LAK predicts that GaAl6N4As3 (R3m) has a D(E) averaged from about 0.4 eV below to about 0.4 eV above EF of 0.087 states/eV per atom.
r2SCAN gives Au2ZnGa3 (Pn-3m, cubic) (remark: doubtful) a D(E) averaged from about 0.4 eV below to about 0.4 eV above EF of 0.330 states/eV per atom.
optB88-vdW gives ordered Mo0.25W0.75Te2 (P-1, triclinic) a D(E) averaged from about 0.4 eV below to about 0.4 eV above EF of 0.270 states/eV per atom.
LDA predicts that SnV2S6 (C2/m, monoclinic) (non-spin-polarized) (remark: doubtful: the result may owe much to the strain of another method's geometry) has a D(E) averaged from about 0.4 eV below to about 0.4 eV above EF of 0.588 states/eV per atom.